monoclinic CuSeF [C2/m] by r2SCAN+rVV10 → vibrational free energy (50 K) 33 meV/atom, vibrational free energy (100 K) 29 meV/atom, vibrational free energy (200 K) 10 meV/atom, vibrational free energy (298 K) -19 meV/atom, vibrational free energy (600 K) -151 meV/atom, vibrational free energy (1000 K) -386 meV/atom
monoclinic Ba2GaSbO [P21/m] by r2SCAN+rVV10 → vibrational free energy (50 K) 26 meV/atom, vibrational free energy (100 K) 20 meV/atom, vibrational free energy (200 K) -6 meV/atom, vibrational free energy (298 K) -42 meV/atom, vibrational free energy (600 K) -197 meV/atom, vibrational free energy (1000 K) -461 meV/atom
1T-HfS2 [P-3m1] by r2SCAN+rVV10 → vibrational free energy (50 K) 39 meV/atom, vibrational free energy (100 K) 36 meV/atom, vibrational free energy (200 K) 20 meV/atom, vibrational free energy (298 K) -6 meV/atom, vibrational free energy (600 K) -127 meV/atom, vibrational free energy (1000 K) -346 meV/atom
CuGeSiP3 [Cm] by DFT-r2SCAN → vibrational free energy (50 K) 51 meV/atom, vibrational free energy (100 K) 49 meV/atom, vibrational free energy (200 K) 38 meV/atom, vibrational free energy (298 K) 17 meV/atom, vibrational free energy (600 K) -84 meV/atom, vibrational free energy (1000 K) -275 meV/atom
tetragonal TmPd2Si2 [I4/mmm] by DFT-r2SCAN → vibrational free energy (50 K) 35 meV/atom, vibrational free energy (100 K) 31 meV/atom, vibrational free energy (200 K) 13 meV/atom, vibrational free energy (298 K) -16 meV/atom, vibrational free energy (600 K) -146 meV/atom, vibrational free energy (1000 K) -377 meV/atom
Ta4BTe8 [Pbam] by r2SCAN+rVV10 → vibrational free energy (50 K) 30 meV/atom, vibrational free energy (100 K) 24 meV/atom, vibrational free energy (200 K) 1 meV/atom, vibrational free energy (298 K) -33 meV/atom, vibrational free energy (600 K) -179 meV/atom, vibrational free energy (1000 K) -433 meV/atom
YbB2O4 [Pbcn] by DFT-r2SCAN → vibrational free energy (50 K) 104 meV/atom, vibrational free energy (100 K) 102 meV/atom, vibrational free energy (200 K) 93 meV/atom, vibrational free energy (298 K) 77 meV/atom, vibrational free energy (600 K) 0.0 meV/atom, vibrational free energy (1000 K) -151 meV/atom
alpha-gallia by DFT-r2SCAN → vibrational free energy (50 K) 72 meV/atom, vibrational free energy (100 K) 71 meV/atom, vibrational free energy (200 K) 65 meV/atom, vibrational free energy (298 K) 51 meV/atom, vibrational free energy (600 K) -25 meV/atom, vibrational free energy (1000 K) -181 meV/atom
orthorhombic Ti3InN [Cmcm] by DFT-r2SCAN → vibrational free energy (50 K) 51 meV/atom, vibrational free energy (100 K) 49 meV/atom, vibrational free energy (200 K) 38 meV/atom, vibrational free energy (298 K) 17 meV/atom, vibrational free energy (600 K) -84 meV/atom, vibrational free energy (1000 K) -276 meV/atom
tetragonal CdIn2GeAs4 [I-42m] by r2SCAN+rVV10 → vibrational free energy (50 K) 27 meV/atom, vibrational free energy (100 K) 22 meV/atom, vibrational free energy (200 K) -1 meV/atom, vibrational free energy (298 K) -35 meV/atom, vibrational free energy (600 K) -181 meV/atom, vibrational free energy (1000 K) -436 meV/atom
rhombohedral potassium metaborate [R-3c] by DFT-r2SCAN → vibrational free energy (50 K) 94 meV/atom, vibrational free energy (100 K) 92 meV/atom, vibrational free energy (200 K) 81 meV/atom, vibrational free energy (298 K) 63 meV/atom, vibrational free energy (600 K) -23 meV/atom, vibrational free energy (1000 K) -187 meV/atom
monoclinic Zn2WO4 [C2/c] by r2SCAN+U → vibrational free energy (50 K) 61 meV/atom, vibrational free energy (100 K) 58 meV/atom, vibrational free energy (200 K) 45 meV/atom, vibrational free energy (298 K) 24 meV/atom, vibrational free energy (600 K) -78 meV/atom, vibrational free energy (1000 K) -268 meV/atom
D019 MoRh3 by DFT-r2SCAN → vibrational free energy (50 K) 33 meV/atom, vibrational free energy (100 K) 31 meV/atom, vibrational free energy (200 K) 16 meV/atom, vibrational free energy (298 K) -11 meV/atom, vibrational free energy (600 K) -134 meV/atom, vibrational free energy (1000 K) -356 meV/atom
orthorhombic KMnBr3 [Pnma] by r2SCAN+U+rVV10 → vibrational free energy (50 K) 19 meV/atom, vibrational free energy (100 K) 12 meV/atom, vibrational free energy (200 K) -16 meV/atom, vibrational free energy (298 K) -56 meV/atom, vibrational free energy (600 K) -222 meV/atom, vibrational free energy (1000 K) -502 meV/atom
trigonal Cs2LiGaF6 [P-3m1] by DFT-r2SCAN → vibrational free energy (50 K) 43 meV/atom, vibrational free energy (100 K) 39 meV/atom, vibrational free energy (200 K) 21 meV/atom, vibrational free energy (298 K) -6 meV/atom, vibrational free energy (600 K) -129 meV/atom, vibrational free energy (1000 K) -350 meV/atom
orthorhombic Gd2SiO4Te [Pbcm] by DFT-r2SCAN → vibrational free energy (50 K) 64 meV/atom, vibrational free energy (100 K) 62 meV/atom, vibrational free energy (200 K) 49 meV/atom, vibrational free energy (298 K) 28 meV/atom, vibrational free energy (600 K) -72 meV/atom, vibrational free energy (1000 K) -260 meV/atom
C4H14F2N2O10P2U2 [P-1] by r2SCAN+rVV10 → vibrational free energy (50 K) 183 meV/atom, vibrational free energy (100 K) 181 meV/atom, vibrational free energy (200 K) 174 meV/atom, vibrational free energy (298 K) 162 meV/atom, vibrational free energy (600 K) 104 meV/atom, vibrational free energy (1000 K) -13 meV/atom
B1 lead(II) telluride by r2SCAN+rVV10 → vibrational free energy (50 K) 10 meV/atom, vibrational free energy (100 K) -1 meV/atom, vibrational free energy (200 K) -40 meV/atom, vibrational free energy (298 K) -91 meV/atom, vibrational free energy (600 K) -293 meV/atom, vibrational free energy (1000 K) -621 meV/atom
tetragonal La2MnZnAs2O2 [P-4m2] by DFT-r2SCAN → vibrational free energy (50 K) 37 meV/atom, vibrational free energy (100 K) 33 meV/atom, vibrational free energy (200 K) 16 meV/atom, vibrational free energy (298 K) -12 meV/atom, vibrational free energy (600 K) -138 meV/atom, vibrational free energy (1000 K) -364 meV/atom
triclinic NaI·2H2O [P-1] by r2SCAN+rVV10 → vibrational free energy (50 K) 172 meV/atom, vibrational free energy (100 K) 169 meV/atom, vibrational free energy (200 K) 156 meV/atom, vibrational free energy (298 K) 137 meV/atom, vibrational free energy (600 K) 47 meV/atom, vibrational free energy (1000 K) -116 meV/atom
triclinic C6H4CuN5 [P-1] by r2SCAN+rVV10 → vibrational free energy (50 K) 182 meV/atom, vibrational free energy (100 K) 181 meV/atom, vibrational free energy (200 K) 175 meV/atom, vibrational free energy (298 K) 166 meV/atom, vibrational free energy (600 K) 117 meV/atom, vibrational free energy (1000 K) 13 meV/atom
ZrS [P4/nmm] by DFT-r2SCAN → vibrational free energy (50 K) 37 meV/atom, vibrational free energy (100 K) 33 meV/atom, vibrational free energy (200 K) 17 meV/atom, vibrational free energy (298 K) -9 meV/atom, vibrational free energy (600 K) -133 meV/atom, vibrational free energy (1000 K) -355 meV/atom
RbCaBr3 [Pnma] by r2SCAN+rVV10 → vibrational free energy (50 K) 17 meV/atom, vibrational free energy (100 K) 8 meV/atom, vibrational free energy (200 K) -25 meV/atom, vibrational free energy (298 K) -69 meV/atom, vibrational free energy (600 K) -250 meV/atom, vibrational free energy (1000 K) -548 meV/atom
tetragonal MgGaAlTe4 [I-4] by r2SCAN+rVV10 → vibrational free energy (50 K) 27 meV/atom, vibrational free energy (100 K) 21 meV/atom, vibrational free energy (200 K) -3 meV/atom, vibrational free energy (298 K) -38 meV/atom, vibrational free energy (600 K) -189 meV/atom, vibrational free energy (1000 K) -449 meV/atom